Computed values

compound & system & method & remark & initial-state Ga 1s binding-energy shift (relative to its element's mean in the defect-free film) [eV] & initial-state Ga 1s binding-energy shift (relative to the same atom without the defect) [eV] \\
\hline
a-In-Ga-O (cation ratio In:Ga = 1:5) & Ga atom (bonded to 4 O; 2.86 Å from the defect) at an O vacancy (charge 0; the missing O was bonded to 1 In and 2 Ga; nearest metals Ga at 1.4 Å, In at 2.0 Å, Ga at 2.7 Å, Ga at 2.9 Å and Ga at 3.3 Å) & r²SCAN & not checked against measurements; a learned potential made the glass; with the core hole its sign may differ & 0.04 & 0.25 \\
amorphous Ga-Zn oxide (Ga:Zn = 2:1) & Ga atom (bonded to 4 O; 3.08 Å from the defect) at an O vacancy holding one H (charge +1; as H on metal; the missing O was bonded to 2 Ga and 1 Zn; nearest metals Ga at 1.7 Å, Zn at 2.0 Å, Ga at 2.5 Å, Zn at 2.9 Å and Ga at 3.1 Å) & r²SCAN & not checked against measurements; a learned potential made the glass; includes a lasting rearrangement of the glass; without the cell's charged background, about 0.2 eV higher per unit of positive charge; with the core hole its sign may differ & -0.24 & -0.04 \\